compound & space group & theory & result \\
\hline
BaSrSnSe4 (barium strontium tin selenide) & #40 & r2SCAN+rVV10 & calculated least direct gap with spin-orbit coupling 2.27 eV \\
intermetallic Sc3Mg13 & #38 & r²SCAN & wavelength (dip in reflectance) 400 nm; reflectance (dip in reflectance) 60 % \\
CaRu4P3 (calcium ruthenium phosphide) & #123 & r²SCAN & resistivity times mean free path along worst axis 14.6 ×10⁻¹⁶ Ω m² \\
NaCr2ThO8 (sodium chromium thorium oxide) & #119 & r2SCAN+U & net moment 0.00 μB per atom \\
BaMgVF6 (barium magnesium vanadium fluoride) & #163 & r2SCAN+U & Curie Weiss temperature -0.85 K \\
LiTl2AgTe2 (lithium thallium silver telluride) & #72 & r2SCAN+rVV10 & electron density of states mass 0.53 m_e; effective density of conduction states at 300 K 9.7e+18 per cm³; distance to the next conduction band 0.83 eV; hole mass 0.51 m_e; hole density of states mass 2.2 m_e; effective density of valence states at 300 K 8.1e+19 per cm³ \\
intermetallic Y2Pd5Cu & #55 & r²SCAN & electrons per atom (filled shells, Y 4d) 2.0; band centre from the Fermi level (filled shells, Y 4d) -3.05 eV; electrons per atom (filled shells, Pd 4d) 9.3; band centre from the Fermi level (filled shells, Pd 4d) -3.04 eV; electrons per atom (filled shells, Cu 3d) 9.7; band centre from the Fermi level (filled shells, Cu 3d) -2.61 eV \\
Ni2MnSi (nickel manganese silicide) & #123 & r²SCAN & nearest neighbours (Ni–Mn) 2.49 Å; nearest neighbours (Ni–Si) 2.49 Å \\